First-principles data

Calculations on SrAl$_2$Zn$_2$Ga$_2$ (R$\bar{3}$m) with r²SCAN yield a density of states N(E) averaged over approximately E$_F$ ± 0.2 eV of 0.306 states/eV per atom. Calculations on RuPt$_2$AuAl$_2$ (P$\bar{4}$m2) (on the lattice of RuPt2CuAl2) with r2SCAN+SOC yield a density of states N(E) averaged over approximately E$_F$ ± 0.2 eV of 0.594 states/eV per atom. With DFT-LDA, we obtain for Sr2MgZn (P4/mmm) (+3.38% shear strain between [100] and [001]) a density of states N(E) averaged over approximately E$_F$ ± 0.2 eV of 0.766 states/eV per atom and a mean magnitude of the group velocity on the Fermi surface of 4.138 10⁵ m/s. Calculations on ZrCuGe (P6$_3$/mmc) with HISS yield a density of states N(E) averaged over approximately E$_F$ ± 0.2 eV of 0.280 states/eV per atom, a Hill shear modulus of 87.47 GPa, a VRH Young's modulus of 218.8 GPa, an elastic tensor component C$_{11}$ of 283.8 GPa, an elastic tensor component C$_{12}$ of 75.75 GPa and an elastic tensor component C$_{13}$ of 109.1 GPa. Calculations on Al4P3Sb (R3m) with SOGGA yield a density of states N(E) averaged over approximately E$_F$ ± 0.2 eV of 0.072 states/eV per atom. With GGA-PBEsol, we obtain for Zr3Ir2CuAl3 (P-62m) a density of states N(E) averaged over approximately E$_F$ ± 0.2 eV of 0.362 states/eV per atom. With HSE, we obtain for V$_2$Sn (I4/mmm) (-1% biaxial strain in the (100) plane) a density of states N(E) averaged over approximately E$_F$ ± 0.2 eV of 0.436 states/eV per atom, a mean magnitude of the group velocity on the Fermi surface of 4.481 10⁵ m/s, a strain energy E$_s$ of 1.815 meV atom⁻¹ and an avg. in-plane stress (+ = tension) of -2.162 GPa. Calculations on Ni$_2$CuAl (I4/mmm) (+1% biaxial strain in the (001) plane, other dimensions held) with HSE yield a density of states N(E) averaged over approximately E$_F$ ± 0.2 eV of 0.215 states/eV per atom, a mean magnitude of the group velocity on the Fermi surface of 10.17 10⁵ m/s, a strain energy E$_s$ of 2.618 meV atom⁻¹ and an avg. in-plane stress (+ = tension) of 3.510 GPa. With vdW-DF-C09, we obtain for Ru$_2$Cu (I4/mmm) a density of states N(E) averaged over approximately E$_F$ ± 0.2 eV of 0.737 states/eV per atom and a mean magnitude of the group velocity on the Fermi surface of 5.029 10⁵ m/s. With GGA-PBEsol, we obtain for Sn$_5$Te (C2/m) a density of states N(E) averaged over approximately E$_F$ ± 0.2 eV of 0.496 states/eV per atom, a Hill shear modulus of 18.73 GPa, a VRH Young's modulus of 50.47 GPa, a Hill-averaged Poisson ratio of 0.347, a v$_L$ (polycrystal) of 3.259 km s⁻¹ and a v$_t$ (polycrystal) of 1.578 km s⁻¹. Calculations on Ta2W2Ru (I4/mmm) with GGA-PBEsol yield a density of states N(E) averaged over approximately E$_F$ ± 0.2 eV of 0.751 states/eV per atom, a Hill shear modulus of 103.8 GPa, a VRH Young's modulus of 277.3 GPa, an elastic tensor component C$_{11}$ of 394.8 GPa, an elastic tensor component C$_{12}$ of 256.9 GPa and an elastic tensor component C$_{13}$ of 200.3 GPa. With HLE17, we obtain for HgScAu$_2$Si$_2$ (P$\bar{6}$m2) a density of states N(E) averaged over approximately E$_F$ ± 0.2 eV of 0.346 states/eV per atom. Calculations on Hf$_2$Nb$_2$N$_3$ (Imm2) with HSE12 yield a density of states N(E) averaged over approximately E$_F$ ± 0.2 eV of 0.300 states/eV per atom. With optPBE-vdW, we obtain for Cu$_2$Sn$_2$AsBiSb$_2$ (C2) a density of states N(E) averaged over approximately E$_F$ ± 0.2 eV of 0.160 states/eV per atom. With DFT-LDA, we obtain for Nb2Pt (I4/mcm) a density of states N(E) averaged over approximately E$_F$ ± 0.2 eV of 0.967 states/eV per atom. With WC, we obtain for Hf3Pt2Au (P4/mmm) a density of states N(E) averaged over approximately E$_F$ ± 0.2 eV of 0.835 states/eV per atom.